Computed values

Ag2AuF (R3m) | DFT (r2SCAN) | unscreened free-carrier plasma energy ħω_p: 5.84 eV | unscreened plasma energy (minimum over polarisation directions): 2.48 eV | interband transition threshold: 2.19 eV | percentage of solar radiation absorbed by an opaque slab: 38 % | luminous transmittance T_lum for a 10 nm thin film: 48 % | width of the hyperbolic frequency range: 1.36 eV
AgLi₂Ge (R-3m) | DFT (r2SCAN) | unscreened free-carrier plasma energy ħω_p: 4.48 eV | unscreened plasma energy (minimum over polarisation directions): 2.37 eV | lowest plasmon energy: 13.00 eV | plasmonic figure of merit −ε′/ε″ at 633 nm: 1.1 | percentage of solar radiation absorbed by an opaque slab: 42 % | luminous transmittance T_lum for a 10 nm thin film: 57 %
OsZrAs (P-62m) | DFT (r2SCAN) | unscreened free-carrier plasma energy ħω_p: 3.05 eV | unscreened plasma energy (minimum over polarisation directions): 2.10 eV | lowest plasmon energy: 21.89 eV | percentage of solar radiation absorbed by an opaque slab: 47 % | luminous transmittance T_lum for a 10 nm thin film: 20 % | width of the hyperbolic frequency range: 0.00 eV
Sn₄Au₃RhSr₂ (P-4m2) | DFT (r2SCAN) | unscreened free-carrier plasma energy ħω_p: 4.86 eV | unscreened plasma energy (minimum over polarisation directions): 3.03 eV | lowest plasmon energy: 12.00 eV | plasmonic figure of merit −ε′/ε″ at 633 nm: 0.56 | percentage of solar radiation absorbed by an opaque slab: 37 % | luminous transmittance T_lum for a 10 nm thin film: 39 %